Simulation summary

A Zn atom (bonded to 4 O at 1.89 to 2.04 Å) in low-density non-crystalline InGaZnO4 (mass density 4.75 g/cm³) (defect-free, melt-quenched sample 4) was studied in HSE06 on r²SCAN geometries (remark: such values missed their lab check; a learned potential made the glass), where its quadrupole coupling C_Q of ⁶⁷Zn equals 23.7 MHz.
A Zn atom (bonded to 4 O; 2.46 Å from the defect) at interstitial H (charge -1; as a hydroxyl; nearest metals Ga at 2.4 Å, In at 2.4 Å, Zn at 2.5 Å, Zn at 2.7 Å and In at 3.1 Å) in amorphous In-Ga-Zn oxide (In:Ga:Zn = 2:2:1) was studied in r²SCAN (remark: such values missed their lab check; a learned potential made the glass; metals trap two of the electrons, and in HSE06 such forms are almost never as stable as charge +1; includes a lasting rearrangement of the glass), where its quadrupole coupling C_Q of ⁶⁷Zn equals -14.9 MHz and its field-gradient asymmetry η equals 0.85.